Calculated properties

K2SnHfTe3Se (Pm) / LDA (remark: doubtful: it includes the strain energy of another functional's geometry) / E_mix (ref. K2SnHfSe4 and K2SnHfTe4, both P2/m) 8.651 meV per atom